When TaCu2 (No. 139) is calculated with HSEsol (remark: without LO-TO splitting), the top zone-centre optical mode is 229 cm-1.